Computed values

At the r²SCAN level, tetragonal Mg5YLa2 (I4/mmm) shows a reflectivity (450 nm) of 59 %, a reflectivity (550 nm) of 62 %, a reflectivity (633 nm) of 59 % and a reflectivity (650 nm) of 60 %.
At the r²SCAN level, orthorhombic Th3LaN4 (Cmmm) shows a reflectivity (450 nm) of 10 %, a reflectivity (550 nm) of 18 %, a reflectivity (633 nm) of 59 % and a reflectivity (650 nm) of 65 %.
At the r²SCAN level, tetragonal Ru2TbP2 (I4/mmm) shows a reflectivity (450 nm) of 41 %, a reflectivity (550 nm) of 45 %, a reflectivity (633 nm) of 47 % and a reflectivity (650 nm) of 47 %.
According to r²SCAN, Sr2Co4GaSi3 (P4mm) has a reflectivity (450 nm) of 43 %, a reflectivity (550 nm) of 40 %, a reflectivity (633 nm) of 40 % and a reflectivity (650 nm) of 42 %.
According to r²SCAN, orthorhombic Pt3TiSc2 (Immm) has a reflectivity (450 nm) of 45 %, a reflectivity (550 nm) of 53 %, a reflectivity (633 nm) of 51 % and a reflectivity (650 nm) of 51 %.
According to r²SCAN, Ta3W5 (P4/mmm) has a reflectivity (450 nm) of 52 %, a reflectivity (550 nm) of 54 %, a reflectivity (633 nm) of 57 % and a reflectivity (650 nm) of 57 %.
At the r²SCAN+rVV10 level, tetragonal Ba10Sb4O3 (I4/mmm) shows a reflectivity (450 nm) of 32 %, a reflectivity (550 nm) of 29 %, a reflectivity (633 nm) of 24 % and a reflectivity (650 nm) of 23 %.
According to r²SCAN, monoclinic RuNb4 (C2/m) has a reflectivity (450 nm) of 59 %, a reflectivity (550 nm) of 64 %, a reflectivity (633 nm) of 66 % and a reflectivity (650 nm) of 67 %.
At the r²SCAN level, tetragonal AlZn2MgCa (I-4m2) shows a reflectivity (450 nm) of 56 %, a reflectivity (550 nm) of 67 %, a reflectivity (633 nm) of 62 % and a reflectivity (650 nm) of 61 %.
At the r²SCAN level, orthorhombic GaPdNd (Pnma) shows a reflectivity (450 nm) of 42 %, a reflectivity (550 nm) of 49 %, a reflectivity (633 nm) of 59 % and a reflectivity (650 nm) of 59 %.
According to r²SCAN, rhombohedral AlCuPdLa (R3m) has a reflectivity (450 nm) of 43 %, a reflectivity (550 nm) of 49 %, a reflectivity (633 nm) of 60 % and a reflectivity (650 nm) of 61 %.
At the r²SCAN level, orthorhombic Nb2ZrSb (Cmcm) shows a reflectivity (450 nm) of 53 %, a reflectivity (550 nm) of 51 %, a reflectivity (633 nm) of 53 % and a reflectivity (650 nm) of 54 %.
At the r²SCAN level, ZrCoRuSn (F-43m) shows a reflectivity (450 nm) of 47 %, a reflectivity (550 nm) of 49 %, a reflectivity (633 nm) of 42 % and a reflectivity (650 nm) of 41 %.
At the r²SCAN level, orthorhombic Au7Ag2Cu2 (Imm2) shows a reflectivity (450 nm) of 54 %, a reflectivity (550 nm) of 63 %, a reflectivity (633 nm) of 74 % and a reflectivity (650 nm) of 76 %.
According to r²SCAN, Ti8CuAg3 (P4/mmm) has a reflectivity (450 nm) of 59 %, a reflectivity (550 nm) of 61 %, a reflectivity (633 nm) of 60 % and a reflectivity (650 nm) of 61 %.
According to r²SCAN, cubic NiCoZrMg (F-43m) has a reflectivity (450 nm) of 47 %, a reflectivity (550 nm) of 52 %, a reflectivity (633 nm) of 56 % and a reflectivity (650 nm) of 56 %.